Simulation summary

Task: estimate the r2SCAN result for Ta at the Σ9 (114)[1-10] symmetric tilt grain boundary in bcc W (substituting for W, 1.17 solute atoms per nm²).
Answer: minimum Ta–W separation 2.73 Å, net Bader charge of the Ta solute atom 1.05 e and expansion normal to the boundary relative to the clean boundary 0.01 Å